Calculated properties

Q: What does r2SCAN give for a nitrogen-on-sulfur substitution (N(S)) (site 5 of 5) in Cd4Zn2S5Te (P1, no. 1) (substitution level 1/10) (remark: doubtful)?
A: The calculated largest energy gap near the Fermi level is 0.656 eV.